First-principles data

Crystal	Space group	Case	Method	Remark	Result
zirconium (Zr)	P6$_{3}$/mmc, hexagonal	one nitrogen atom captured by a single vacancy, vacancies in equilibrium, under 1 bar of N2, if no compound forms	r2SCAN+rVV10 on rescaled r2SCAN geometries	not checked against measurements; a site further from the vacancy may bind it more; beyond the dilute limit, so only a formal value	log10 of the nitrogen solubility (atoms per host atom) at 100 °C 14.7; log10 of the nitrogen solubility (atoms per host atom) at 400 °C 6.6; log10 of the nitrogen solubility (atoms per host atom) at 800 °C 2.9
decomposition of surface-bound CH$_{3}$NC to surface-bound CH$_{2}$NC and hydrogen adatom on W(110)	-	-	RPBE//rev-vdW-DF2	-	forward activation barrier from the adsorbed reactant 0.99 eV
the gas-phase dissociation InCpMe2⁺ → InCpMe + CH3⁺	-	-	ωB97M-V//ωB97X-D3(BJ)	not checked against measurements	E$_{diss}$ at 0 K 4.86 eV
oxygen vacancy near the a-SiO$_{2}$/a-InGaZnO$_{4}$ interface	-	2.2 Å into the amorphous InGaZnO4 from interface 1, at a site bonded to 1 Ga + 1 In + 1 Zn, Fermi level at the VBM of amorphous InGaZnO4, against O2 molecules	HISS	one site in one model; a lower structure may be missing; not checked against measurements	formation energy, charge state +2 -2.42 eV
adsorbate-free Ge$_{0.875}$Sn$_{0.125}$(001)-(2×1) with its in-plane lattice constrained to that of Ge (−1.9%)	-	reaction BH3(g) → BH2* + H* (dissociative adsorption) at the two atoms of one dimer (bare Ge and bare Ge), 2.56 nm² cell	transition-state theory on RPBE//r2SCAN+rVV10	r2SCAN+rVV10 missed its lab check on barriers; one random arrangement of the alloy	log10 of the rate constant in s⁻¹ from the adsorbed state at 300 °C 11.5; log10 of the rate constant in s⁻¹ from the adsorbed state at 400 °C 11.7; log10 of the rate constant in s⁻¹ from the adsorbed state at 500 °C 11.9
cyclo[C(O)CHCHCHCHCHCHCH]* + * → cyclo[C(O)CCHCHCHCHCHCH]* + H* over Cu(111)	-	-	RPBE//rev-vdW-DF2	not checked against measurements	ΔE$_{r}$ (each adsorbed species calculated separately) 0.71 eV
180° domain wall on the (010) plane of Pca2_1 Hf$_{0.964}$La$_{0.018}$Ta$_{0.018}$O$_{2}$	-	with the tetragonal pattern reversed and the polar layers in register, which is locally Pbca, one random arrangement of 168 sites	HSE06 on r2SCAN+rVV10 geometries	not checked against measurements	domain-wall energy -8 mJ/m²
an O vacancy with added N near the interface of amorphous Al2O3 on amorphous InGaZnO4	-	0.7 Å into the amorphous InGaZnO4 from interface 2	HSE06	one site in one model; shallow levels aren't counted; includes a wider rearrangement of the stack	q(E$_{F}$ = E$_{VBM}$), a-InGaZnO$_{4}$ 3 e; stable charge state at the CBM of amorphous InGaZnO$_{4}$ -1 e
monoclinic gallia	-	gallium-site platinum (Pt$_\text{Ga}$), in its lowest form at each charge	r2SCAN	the supercell may bias an open shell's anisotropy; not checked against measurements	formation energy sensitivity to equibiaxial tensile strain in the (001) plane for the defect with charge 0, ∂E$_{form}$/∂ε -113 meV/%; formation energy change per unit tensile strain under [100] uniaxial stress, defect charge 0 1 meV/%
monoclinic (P21/c) Hf$_{0.5}$Zr$_{0.5}$O$_{2}$ with La on 6.25% and Ti on 3.12% of cation sites and compensating vacancies on 1.56% of O sites	-	stress-free, one quasi-random Zr15Hf14La2TiO63 cell	HSE06 on r2SCAN+rVV10 geometries	not checked against measurements	energy referenced to the polar Pca21 structure -46.4 meV per formula unit
Cu2O(100) with 5.6 bridging OH per nm² (a model of copper's native oxide)	-	reaction O-H* + TiCl4 → O-TiCl3* + HCl, 1.43 nm² cell	r2SCAN+rVV10	not checked against measurements; other bonds change too	final-state energy with products adsorbed, relative to reactants at infinite separation -1.52 eV; overall reaction energy, separated reactants to separated products -0.84 eV; desorption energy E$_{des}$ of the gas-phase product 0.68 eV
gas-phase reaction B(CH2tBu)Cl2 → BCl2 + CH2tBu	-	-	CCSD(T)//PBE0-D3(BJ)	not checked against measurements	reaction enthalpy for bond cleavage at 298 K 426.8 kJ/mol
gas-phase dissociative electron attachment e⁻ + GeMe2(SiH3) → GeMe(SiH3)⁻ + CH3	-	-	ωB97M-V//ωB97X-D3(BJ)	not checked against measurements	thermodynamic threshold (T = 0 K) 0.95 eV
gaseous RhCp(CNMe)	-	name: (cyclopentadienyl)(methyl isocyanide)rhodium	ωB97X-D3(BJ)	a ground state's spin is unsure	shortest Rh–C bond length (central atom to ligand) 1.958 angstrom; center-to-ligand d$_{max}$(Rh–C) 2.322 angstrom; ∠C–Rh–Cp 139 deg
amorphous Al2O3 with 7.2 OH per nm²	-	reaction C6H4N3* + H2 → benzotriazole + H* at a full inhibitor layer of benzotriazole (bound by benzotriazole + OH* → C6H4N3* + H2O; 3.6 per nm²), 1.11 nm² cell, gas at 10 Pa	transition-state theory on rev-vdW-DF2//r2SCAN+rVV10	r2SCAN+rVV10 missed its lab check on layers' densities and losses; includes a surface proton's move; one patch of a glass that a learned potential made; other bonds change too; the slab has a lower form	Arrhenius activation energy for reaction from the adsorbed state (250 °C) 1.65 eV; log10 k$_{fwd}$ (k$_{fwd}$ in s⁻¹, adsorbed reactant) at 250 °C -5.1
clean Ru(0001)	-	tetrakis(dimethylamido)hafnium adsorbed on a full inhibitor layer of benzotriazole (bound by benzotriazole → C6H5N3*; 1.9 per nm²), less one molecule per cell,, 1.57 nm² cell, gas at 10 Pa	transition-state theory on optB88-vdW//r2SCAN+rVV10	not checked against measurements; with estimated vibrations	log10 of the equilibrium fractional coverage by the intact molecule at 250 °C, ignoring reactions 0.0